DFT results

formula	space group	method	bulk modulus [GPa]
KBa7Bi2SbTe3	P21/m	r2SCAN+rVV10	24
AgAl5S8	F-43m	r2SCAN+rVV10	94
K4Ga2O7	P-1	DFT-r2SCAN	36
sulvanite-type copper tantalum telluride	-	DFT-r2SCAN	34
NiCuO2	R-3m	DFT-r2SCAN	171
Li2Ni23O24	R-3m	r2SCAN+U	200
Al32Na5Ge4	P4mm	r2SCAN+rVV10	55
VTi5Hf3	P-62m	DFT-r2SCAN	103
ZnCu2GeO4	C2/m	DFT-r2SCAN	154
La6As2Te3Se	C2/m	r2SCAN+rVV10	66
Al7Ga2	Immm	DFT-r2SCAN	85
Li2IrGa6As7	C2	r2SCAN+rVV10	66
Sc3CsTe5	C2/m	r2SCAN+rVV10	33
Ge8Te7Se	R3m	r2SCAN+rVV10	37
Sr2Ca5Cd2Se3S6	P-3m1	r2SCAN+rVV10	62
In2Se2S	R-3m	r2SCAN+rVV10	38